Calculated properties

ZrPt4Pd in Cmcm, (010)-oriented surface, 17.8 Å slab by LDA => work function 4.8 eV
NiAuIn2 in P-3m1, (11-20)-oriented surface, 8.3 Å slab by HSE06 => work function 4.2 eV
TiNb2Mo3 in P4/mmm, (101) surface, 12.0 Å film by PBEsol => work function 3.8 eV
Rb3NiO2 in P4_2/mnm, (100)-oriented surface, 6.2 Å slab by PBEsol => work function 1.8 eV
MgMnGe, (100) film, about 8 Å thick by LDA => work function 4.5 eV
Au5Cu4Ge in P4/mmm, (110)-oriented surface, 4.4 Å slab by PBEsol => work function 5.0 eV
Ag4CuAl3 in P2/m, (110)-oriented surface, 9.8 Å slab by r2SCAN+D4+SOC => work function 4.6 eV
YbHgSn in P63mc, (11-20) surface, 9.6 Å film by PBEsol (remark: doubtful: the cells may differ in a second way, such as a distortion that only some of them made, so their differences needn't come from the stated change) => work function 4.1 eV
PdCd in P4/mmm, (110)-oriented surface, 8.5 Å slab by PBEsol => work function 4.3 eV
Cs2VF4 in I4/mmm, (001)-oriented surface, 14.6 Å slab by vdW-DF2 (remark: not the ground state) => work function 1.9 eV
Fe5Pt in R-3m, (11-20)-oriented surface, 5.8 Å slab by PBEsol (remark: not the ground state) => work function 4.5 eV
NbW2Mo8 in C2/m, (001)-oriented surface, 11.9 Å slab by WC => work function 3.7 eV